Q: What does rev-vdW-DF2 give for Cs<sub>2</sub>Ta<sub>3</sub>I<sub>6</sub>Cl<sub>3</sub> (R-3) (remark: the crystal is unstable)?
A: The ΔE for release of solid I is 0.52 eV per I atom.

Q: What does DFT (r2SCAN) give for CaHfS<sub>3</sub> (Pnma)?
A: The ρ<sub>calc</sub> is 4.78 g/cm3, the decomposition energy (negative if stable) is 30 meV atom⁻¹ and the E<sub>coh</sub> per atom is 5.50 eV/atom.

Task: estimate the DFT (r2SCAN) result for KYbV<sub>2</sub>O<sub>7</sub> (C2).
Answer: mean atomic volume 15.4 A^3/atom

Task: estimate the DFT (PBE) result for Ta<sub>10</sub>O<sub>7</sub> (I4/mmm).
Answer: formation energy from the elements -1.59 eV/atom

Task: estimate the DFT (r2SCAN) result for ScIrSi (P-62m).
Answer: magnetic moment per atom 0.00 μ_B/atom

Task: estimate the r²SCAN+rVV10 result for hexagonal antiperovskite Ba<sub>3</sub>SbN.
Answer: ρ<sub>calc</sub> 5.59 g/cm3, decomposition energy (negative if stable) -147 meV atom⁻¹ and E<sub>coh</sub> per atom 3.99 eV/atom

Q: What does DFT (r2SCAN) give for Ti<sub>2</sub>Sn (P6<sub>3</sub>/mmc)?
A: The bulk modulus K is 122 GPa.

Q: What does r²SCAN+rVV10 give for Mn<sub>3</sub>TeO<sub>6</sub> (R-3)?
A: The magnetic moment per atom is 0.00 μ_B/atom.

Task: estimate the r²SCAN+rVV10 result for KLi<sub>3</sub>CuBr<sub>5</sub> (P2<sub>1</sub>).
Answer: calculated E<sub>gap</sub> 2.56 eV

Q: What does hybrid DFT (HSE06) give for CsLaSe2 (R-3m)?
A: The mean atomic volume is 36.4 A^3/atom.

Task: estimate the r²SCAN+U+rVV10 result for CsMoCl<sub>4</sub> (P4/mmm).
Answer: formation energy from the elements -1.55 eV/atom

Q: What does DFT (r2SCAN) give for RbTlO2 (I-42d)?
A: The mean atomic volume is 20.1 A^3/atom.

Task: estimate the DFT (PBE) result for V<sub>2</sub>O<sub>3</sub> (I4<sub>1</sub>/amd).
Answer: magnetic moment per atom 0.80 μ_B/atom

Measurements on SnI2 (C2/m) find a cohesive energy of 2.27 eV per atom (heats of formation). Measurements on SnI2 (monoclinic, C2/m) find a density of 5285 kg/m³, or 5.285 g/cm³ (298 K).
Q: What does r²SCAN+rVV10 give for SnI<sub>2</sub> (P-3m1)?
A: The ρ<sub>calc</sub> is 5.07 g/cm3 and the E<sub>coh</sub> per atom is 2.65 eV/atom.

Task: estimate the HSEsol result for Cs<sub>2</sub>CuSb (Cmcm).
Answer: calculated E<sub>gap</sub> 0.00 eV

Q: What does DFT (r2SCAN) give for LaPt<sub>2</sub>Al<sub>2</sub> (P4/nmm)?
A: The magnetic moment per atom is 0.00 μ_B/atom.